Computed values

InGaZnO4 (amorphous, low density, 5.24 g/cm³), Ga atom (bonded to 4 O; 2.42 Å from the defect) at interstitial H (charge +1; as a hydroxyl; nearest metals Ga at 2.4 Å, Ga at 2.5 Å, Zn at 2.9 Å, Zn at 3.1 Å and Ga at 3.2 Å) / LAK on r2SCAN geometries (remark: such values missed their lab check; a learned potential made the glass) / quadrupole coupling C_Q of ⁷¹Ga 20.1 MHz